compound & space group & system & method & remark & result \\
\hline
Hf3Rh3Ni2B & P-62m, #189 & neutral antisite Hf on the Rh sublattice, 27-site supercell & r2SCAN & - & average nearest-neighbor outward relaxation at the defect site 0.066 angstrom; largest host-atom relaxation distance 0.217 angstrom \\
LaLuO2Bi2S4 & Imma, #74 & - & mBEEF & doubtful: it includes the strain energy of another functional's geometry & mixing enthalpy with respect to P4/nmm LuOBiS2 and P4/nmm LaOBiS2 3.544 meV atom⁻¹ \\
orthorhombic YNiO3 perovskite(100) surface & - & film thickness 5.5 Å & PBEsol & - & IP 5.45 eV \\
NbMo5Pt2 & P-4m2 & Zn substituting for Pt, 1 in 8 & r2SCAN & - & energy of substitution 0.53 eV \\
HfAu4Ga & Cmmm & (100) surface, 4.9 Å film & r²SCAN+SOC & - & work function Φ 4.77 eV \\
Cd2Hg3STe4 & Cm & neutral Te vacancy (site 4 of 4), 30-atom cell & r2SCAN & - & average nearest-neighbor outward relaxation at the defect site -0.229 angstrom; largest host-atom relaxation distance 2.802 angstrom \\
VIr3(0001) surface & P63/mmc, #194 & film thickness 6.5 Å & HSE06 & - & work function Φ 5.53 eV \\
ordered Cd0.5Zn1.5SnO4 & R-3m, #166 & neutral interstitial Li atom, relative to the pure elements, supercell of 28 atoms & r2SCAN & - & energy of formation -0.42 eV \\
NiAu & - & (001) film, about 14 Å thick, with Pd for the outermost Au & HSE06 & doubtful & work function Φ 4.71 eV \\
NaLaCoWO6 & P21/m, #11 & neutral Na monovacancy, relative to the pure elements, supercell of 40 atoms & PBEsol & - & energy of formation 2.28 eV \\
TaWMo3N5 & P3m1, #156 & - & r2SCAN & - & average DOS within approximately ±0.4 eV of the Fermi level 0.490 states/eV per atom \\
Ca3N2 & R-3c & (10-10) surface, 7.1 Å film & TASK & - & IP 1.13 eV \\
MnGaIn & Amm2, #38 & - & r2SCAN & doubtful & arithmetic mean of the Voigt and Reuss shear moduli 34.47 GPa; VRH-averaged elastic modulus E 84.89 GPa; ν_VRH 0.231; aggregate compressional wave velocity VP 3.832 km s⁻¹; speed of sound (shear waves, polycrystal) 2.266 km s⁻¹; Debye temperature ΘD from the average sound velocity 276.5 K \\
Sr2PdCu3Sn4 & C222, #21 & Zr on the Sr site, 1 in every 6 substituted & r2SCAN & - & lattice parameter along the a axis 6.378 angstrom; unit-cell parameter b 6.377 angstrom; length of lattice vector c 10.78 angstrom; mean dopant-site bond length (CN = 18) 3.513 angstrom; ΔV/V (per-atom volumes) -2.351 % \\
ordered Cd0.75Hg0.25Te & Pmm2, #25 & neutral antisite Cd on the Hg sublattice, relative to the pure elements, supercell of 32 atoms & PBEsol & - & energy of formation -0.49 eV \\
Au2SnSb(10-10) surface & R-3m, #166 & film thickness 11.7 Å & LDA & doubtful & average DOS within approximately ±0.2 eV of the Fermi level 0.392 states/eV per atom \\
LaYAu2Ge2 & Imm2, #44 & - & BEEF-vdW & - & average DOS within approximately ±0.4 eV of the Fermi level 0.494 states/eV per atom \\
IrNi3(110) surface & P4/mmm, #123 & film thickness 11.0 Å & rev-vdW-DF2+SOC & doubtful: it includes the strain energy of another functional's geometry & surface energy per unit area 2.64 J/m^2 \\
Zr3AuC & Cmcm, #63 & - & r2SCAN & - & lattice parameter along the a axis 3.396 angstrom; unit-cell parameter b 11.76 angstrom; length of lattice vector c 9.095 angstrom \\
MgCu2Zn4 & I4/mmm, #139 & Mn on the Mg site, 1 in every 4 substituted & r2SCAN & - & average DOS within approximately ±0.4 eV of the Fermi level 0.278 states/eV per atom; spin polarization around the Fermi energy -2.42 %; net spin magnetisation per cell 3.656 μ_B; largest on-site spin moment 4.044 μ_B \\
VCrMnSi & F-43m, #216 & - & OFR2 & doubtful & average DOS within approximately ±0.2 eV of the Fermi level 0.643 states/eV per atom; Fermi velocity averaged over the Fermi surface 2.240 10⁵ m/s; spin polarization around the Fermi energy -96.31 %; largest on-site spin moment 1.524 μ_B \\
K4H3F(100) surface & I4/mmm, #139 & film thickness 8.2 Å & r2SCAN & - & EA 0.39 eV \\
MgFe4Rh5 & P4/mmm & (110) surface, 4.2 Å film & HSE03 & doubtful: it includes the strain energy of another functional's geometry & surface energy per unit area 2.02 J/m^2 \\
WMo2S5Te & Cm, #8 & - & r²SCAN+D3(BJ) & - & formation enthalpy -0.89 eV/atom \\